DFT results

Formula & Symmetry & Functional & Remark & CBM effective mass [m₀] \\
\hline
YGaN2 & P3m1 & DFT-PBEsol & - & 0.14 \\
AuS$_{2}$Cl & C222$_{1}$ & DFT-PBEsol & - & 0.44 \\
MgZrIrAl & F-43m & TM & - & 1.27 \\
zinc indium selenide (ZnIn$_{2}$Se$_{4}$) & R3m & r2SCAN+D3(BJ) & - & 0.09 \\
TaIrSi & F$\bar{4}$3m & DFT-PBEsol & - & 0.24 \\
Cd$_{6}$BeS$_{7}$ & R3m & TASK & - & 0.25 \\
Ba3BeN2S & P4/mmm & DFT-r2SCAN & - & 0.47 \\
Pb$_{2}$Zn$_{3}$STe$_{4}$ & R3m & HISS & - & 0.68 \\
Th$_{3}$Te$_{3}$H$_{3}$IBr$_{2}$ & Cm & r2SCAN+D3(BJ) & doubtful: two programs disagree under rVV10 & 1.40 \\
BeCd$_{4}$S$_{5}$ & I$\bar{4}$ & DFT-r2SCAN & - & 0.19 \\
BeZnS$_{2}$ & P$\bar{4}$m2 & PBEsol+D3(BJ) & - & 0.40 \\
CoCrO$_{3}$ & R$\bar{3}$ & DFT-HSE06 & - & 2.05 \\
AsScSeTe2 & R-3m & optB88-vdW & - & 0.09 \\
RaSrMgMoO6 & F-43m & LDA+U & - & 1.07 \\
CsRb$_{3}$S$_{2}$ & P$\bar{4}$m2 & rMS-RPBEl & - & 0.39 \\
NaInSTe & Cc & DFT-r2SCAN & - & 0.26 \\